First-principles data

Ta2C (P-3m1), Ni migration by the interstitial mechanism / RPBE on r2SCAN geometries (remark: not checked against measurements) / barrier to migration parallel to the (001) plane: 2.66 eV / E_m (3D), upper bound: 3.95 eV / formation energy of the highest transition state for Ni migration, referenced to bulk Ni: 6.18 eV
diffusion of the O vacancy in bulk rock-salt MgO, Q = +2 / DFT-r2SCAN (remark: not checked against measurements; no finite-size charge correction) / migration activation energy: 2.23 eV
sapphire (aluminum(III) oxide), interstitial Ga diffusion, path: the lowest for long-range travel, charge +3 / DFT-r2SCAN (remark: not checked against measurements) / migration barrier E_m: 2.84 eV
orthorhombic Ni5Al3 (Cmmm), Ni-Al divacancy, with lattice parameters ordered a < b / DFT-PBEsol (remark: the same calculation in r2SCAN missed its lab check on diffusion in compounds; a lower path may exist) / activation energy for migration along [001]: 1.16 eV / Q∥c (formation plus migration), stoichiometric crystal at 300 °C: 3.66 eV / migration energy along c, referenced to the lowest-energy metastable state on the migration path: 0.94 eV
orthorhombic titanium disilicide (Fddd), Sn diffusion via vacancies, on the Si sublattice, in a pair with one Si vacancy, cell setting with a < b < c / RPBE on r2SCAN geometries (remark: not checked against measurements; activation energies built on it missed their lab check) / barrier to migration parallel to the (001) plane: 0.86 eV / E_m (3D), upper bound: 0.91 eV / highest saddle-point energy for solute jumps, relative to the most stable solute–vacancy pair: 0.74 eV
Ti2CN (I41/amd), Mo migration by the interstitial mechanism, an ordered alloy / RPBE on r2SCAN geometries (remark: not checked against measurements) / barrier to migration parallel to the (001) plane: 1.10 eV / E_m (3D): 1.23 eV / formation energy of the highest transition state for Mo migration, referenced to bulk Mo: 10.33 eV
tetragonal moly disilicide (I4/mmm), Al diffusion via vacancies, replacing silicon, with a silicon-site vacancy as its partner / optB86b-vdW on r2SCAN geometries (remark: not checked against measurements; activation energies built on it missed their lab check) / barrier to migration parallel to the (001) plane: 0.51 eV / E_m (3D), upper bound: 1.63 eV / highest saddle-point energy for solute jumps, relative to the most stable solute–vacancy pair: 0.44 eV
gallium monoarsenide, vacancy-mediated Sn diffusion on the Ga sublattice, path: the lowest for long-range travel, charge -2 / DFT-HSE06 / migration barrier E_m: 2.17 eV
rhombohedral calcium disilicide (R-3m), missing Si atom / DFT-r2SCAN (remark: this method missed its lab check on diffusion in compounds; a lower path may exist) / activation energy for migration along [001]: 5.21 eV / Q∥c (formation plus migration), stoichiometric crystal at 300 °C: 6.19 eV
diffusion of the Sc self-interstitial along the coincidence interface of Al3Sc(111) with Si-terminated 3C-SiC(111), 4:13 lattice match, 13.9° rotation, strains of 4.1% and 4.1% in SiC / DFT-PBEsol (remark: the same calculation in r2SCAN missed its lab check; an idealized interface; the defect's lowest form includes an antisite, and might come apart; a path might leave an antisite behind; may depend on the cell's width) / migration energy along [10-1]: 1.76 eV / migration energy along [-12-1]: 1.76 eV / lowest-direction migration energy relative to bulk: 0.94 eV / migration barrier in the easiest direction minus the bulk's, plus the segregation energy: -1.41 eV
trigonal Pd2Al3 (P-3m1), Al on Pd's site paired with one Pd vacancy / DFT-PBEsol (remark: the same calculation in r2SCAN missed its lab check on diffusion in compounds; a lower path may exist) / in-plane migration energy E_m (⊥ c): 1.86 eV / basal-plane diffusion activation energy Q, E_f + E_m, stoichiometric composition at 300 °C: 3.14 eV / diffusion barrier within the basal plane with the lowest metastable state along the pathway as the energy zero: 1.70 eV / activation energy for migration along [001]: 2.59 eV / Q∥c (formation plus migration), stoichiometric crystal at 300 °C: 3.87 eV / migration energy along c, referenced to the lowest-energy metastable state on the migration path: 2.44 eV
HfN (Fm-3m), W migration by the interstitial mechanism / PBEsol on r2SCAN geometries (remark: not checked against measurements) / E_m (3D): 1.80 eV / formation energy of the highest transition state for W migration, referenced to bulk W: 13.49 eV
tetragonal tungsten silicide (I4/mmm), Au diffusion via vacancies, replacing silicon, with a silicon-site vacancy as its partner / DFT-r2SCAN (remark: not checked against measurements; activation energies built on it missed their lab check) / barrier to migration parallel to the (001) plane: 0.71 eV / E_m (3D), upper bound: 1.67 eV / highest saddle-point energy for solute jumps, relative to the most stable solute–vacancy pair: 0.45 eV
diffusion of the Al vacancy in bulk RhAl / DFT-PBEsol (remark: the same calculation in r2SCAN missed its lab check) / migration activation energy: 2.15 eV
cubic gold dialuminide (Fm-3m), Al on Au's site paired with one Au vacancy / RPBE (remark: the same calculation in r2SCAN missed its lab check on diffusion in compounds) / migration barrier E_m: 1.17 eV / diffusion activation energy Q, E_f + E_m, stoichiometric composition at 300 °C: 4.11 eV
rock-salt titanium(IV) carbide (Fm-3m), vacancy-mediated B diffusion on the C sublattice, path: the lowest for long-range travel / RPBE (remark: not checked against measurements) / migration barrier E_m: 2.08 eV